When S₂Cl₂ (Fdd2) is calculated with r2SCAN+rVV10, the average S Bader charge is 0.27 e and the average Cl Bader charge is -0.27 e.

We ran DFT (r2SCAN) on Nd₂Ta₂O₇Cl₂ (C2/m) and found that its average Nd Bader charge is 2.23 e, its average Ta Bader charge is 3.03 e, its average O Bader charge is -1.29 e and its average Cl Bader charge is -0.75 e.

We ran r2SCAN+U on Li₃V₂O₄F₂ (P2₁/m) and found that its average Li Bader charge is 0.90 e, its average V Bader charge is 2.06 e, its average O Bader charge is -1.26 e and its average F Bader charge is -0.91 e.

We ran DFT (r2SCAN) on HfNb₂Al₄ (I4/mmm) and found that its average Hf Bader charge is 1.31 e, its average Nb Bader charge is 0.07 e and its average Al Bader charge is -0.36 e.

When Mg₂CrIr₅B₂ (P4/mbm) is calculated with DFT (r2SCAN), the average Mg Bader charge is 1.66 e, the average Cr Bader charge is 1.03 e, the average Ir Bader charge is -0.93 e and the average B Bader charge is 0.14 e.

When SmRhIn₂ (Cmcm) is calculated with DFT (r2SCAN), the average Sm Bader charge is 1.48 e, the average Rh Bader charge is -1.28 e and the average In Bader charge is -0.10 e.

We ran DFT (r2SCAN) on Mg₃Au₄Ge (R-3m) and found that its average Mg Bader charge is 1.63 e, its average Au Bader charge is -1.27 e and its average Ge Bader charge is 0.17 e.

We ran DFT (r2SCAN) on Ag₄Zn₅Al₂ (P2/m) and found that its average Ag Bader charge is -0.46 e, its average Zn Bader charge is 0.05 e and its average Al Bader charge is 0.79 e.

When Ba₂Rh₃IrSn₄ (P-4m2) is calculated with DFT (r2SCAN), the average Ba Bader charge is 1.27 e, the average Rh Bader charge is -0.90 e, the average Ir Bader charge is -1.06 e and the average Sn Bader charge is 0.30 e.

When C₁₁H₁₀Cu₂I₂N₂S (P-1) is calculated with r2SCAN+rVV10, the average N Bader charge is -1.32 e, the average H Bader charge is 0.09 e, the average Cu Bader charge is 0.49 e, the average C Bader charge is 0.16 e, the average S Bader charge is 0.04 e and the average I Bader charge is -0.50 e.

We ran DFT (r2SCAN) on Nb₃V₄W₂ (P-3m1) and found that its average Nb Bader charge is 0.19 e, its average V Bader charge is 0.48 e and its average W Bader charge is -1.25 e.

When Rb4SbBr (C2/c) is calculated with r2SCAN+rVV10, the average Rb Bader charge is 0.72 e, the average Sb Bader charge is -2.00 e and the average Br Bader charge is -0.89 e.

We ran r2SCAN+rVV10 on Cu2MgSnTe4 (I-4) and found that its average Cu Bader charge is 0.22 e, its average Mg Bader charge is 1.59 e, its average Sn Bader charge is 0.77 e and its average Te Bader charge is -0.70 e.

When CsRu₂O₈ (R-3m) is calculated with DFT (r2SCAN), the average Cs Bader charge is 0.94 e, the average Ru Bader charge is 2.34 e and the average O Bader charge is -0.70 e.

We ran DFT (r2SCAN) on Mg₂Ni₃Ga₄ (Fmmm) and found that its average Mg Bader charge is 1.59 e, its average Ni Bader charge is -0.70 e and its average Ga Bader charge is -0.27 e.

When Ni₂ScAsO₆ (R3) is calculated with r2SCAN+U, the average Ni Bader charge is 1.32 e, the average Sc Bader charge is 2.12 e, the average As Bader charge is 2.85 e and the average O Bader charge is -1.27 e.

When Li₂CaSiS₄ (I-42m) is calculated with DFT (r2SCAN), the average Li Bader charge is 0.89 e, the average Ca Bader charge is 1.58 e, the average Si Bader charge is 2.72 e and the average S Bader charge is -1.52 e.

When eta-W₃Ni₃C is calculated with DFT (r2SCAN), the average W Bader charge is 0.95 e, the average Ni Bader charge is -0.37 e and the average C Bader charge is -1.74 e.

When La₂RhSe (R-3m) is calculated with r2SCAN+rVV10, the average La Bader charge is 1.51 e, the average Rh Bader charge is -1.68 e and the average Se Bader charge is -1.35 e.

We ran r2SCAN+U on Mn₂Rh₂O₇ (Fd-3m) and found that its average Mn Bader charge is 1.74 e, its average Rh Bader charge is 1.74 e and its average O Bader charge is -0.99 e.

We ran r2SCAN+rVV10 on GeSiSe₃ (P-31m) and found that its average Ge Bader charge is 0.81 e, its average Si Bader charge is 1.66 e and its average Se Bader charge is -0.82 e.

When InPS4 (C2/m) is calculated with r2SCAN+rVV10, the average In Bader charge is 1.44 e, the average P Bader charge is 1.51 e and the average S Bader charge is -0.74 e.

We ran DFT (r2SCAN) on RaNiH₆ (R-3m) and found that its average Ra Bader charge is 1.60 e, its average Ni Bader charge is 0.37 e and its average H Bader charge is -0.33 e.

When NaMgAlH6 (P42nm) is calculated with DFT (r2SCAN), the average Na Bader charge is 0.84 e, the average Mg Bader charge is 1.68 e, the average Al Bader charge is 2.37 e and the average H Bader charge is -0.81 e.